Computed values

* fully passivated Ge(100)-2×1 with one OH on each dimer atom along one side of the row and one H on each along the other, band of the Ge-O stretch of O bonded to Ge and Hf (mixed with the Hf-O stretch of O bonded to Ge and Hf; one mode per cell) at the reacting site after the step O-H* + Hf(NEtMe)4 → O-Hf(NEtMe)3* + HNEtMe, cell covering 1.3 square nanometres: PBEsol (remark: not checked against measurements; the product may have lower forms; rough, from few k-points) IIR per cell (in-plane, x + y) 260 km/mol
* V_O defect in a TiN(111)–orthorhombic Hf₀.₅Zr₀.₅O₂–TiN(111) capacitor with 5.6×10¹⁴ cm⁻² of excess oxygen, at interface 1, 1.5 Å away from the last atomic plane of the electrode, bonded to 2×Hf and 3×Ti, 6.3×10¹³ cm⁻²: LAK (remark: one site in one model; the defect moves or rebonds away from this site; not checked against measurements) formation energy at the metal gate Fermi level, chemical potential from O₂ molecules 5.00 eV, E_scav(O), this site → interstitial in the electrode interior (negative = exothermic) 6.47 eV, energy cost of moving oxygen from this site into an existing nitrogen vacancy in the electrode (negative when favourable) 0.16 eV, energy cost of taking O from this site to the nearer interface (negative = energy gain) 0.47 eV
* the reaction Al(N(CH3)2)(C2H5)2* → Al(C2H5)2* + N(CH3)2* on Al/Sc-terminated Al3Sc(111): r2SCAN+rVV10//rev-vdW-DF2 (remark: the same calculation in rev-vdW-DF2 missed its lab check) activation energy (Ea) relative to the adsorbed reactant state 0.63 eV, transition-state energy relative to the gas-phase reactant -1.34 eV
* Dy2O3 [Ia-3], B on Dy's site, on the 8a site with 6 O neighbours at a mean 2.28 Å: HSE06 (remark: the carriers may be the host's own; a charge may not be stable; the host's gap may be too narrow; 4f levels left out) (4+/3+) defect level above the top of the valence band 0.75 eV, (4+/3+) defect level below the bottom of the conduction band 4.72 eV